{"formula": "SiO2", "sg": "I41/amd, no. 141", "xc": "DFT-PBE", "remark": "doubtful: it includes the strain energy of another functional's geometry", "enthalpy of formation [eV/atom]": -2.55, "lab value": "SiO2 (alpha quartz, P3121): formation enthalpy -910.94 kJ/mol"}